Simulation summary

r²SCAN+rVV10 predicts that Mg+Ge co-substituted AlN in the zinc blende structure (cation site fractions: Mg 12.5%, Ge 12.5%) (zero stress, one Al36Mg6Ge6N48 special quasirandom structure (SQS)) (remark: not checked against measurements) has a relative energy with respect to the wurtzite phase of 11.8 meV per formula unit. r²SCAN+rVV10 gives the etch step (*Ge)(*GeH)GeBr2 → the surface without it + GeBr2(g) (GeBr2 leaving; once the site has reacted with 1 HBr) on Ge(110) with a monolayer of H (one on each outermost Ge atom) (computational cell spanning 1.36 nm² in the surface plane) (remark: its k-points omit Γ, so the gap may be too wide) a vacuum-aligned HOMO level of the starting slab of -5.38 eV, a LUMO level of the slab before the etch step (E_vac = 0) of -3.95 eV, a highest occupied eigenvalue of the reacted slab, referenced to the vacuum level, with no gas-phase products present of -5.02 eV and a lowest unoccupied energy level of the slab relative to vacuum after the reaction step and removal of any gaseous product of -3.61 eV.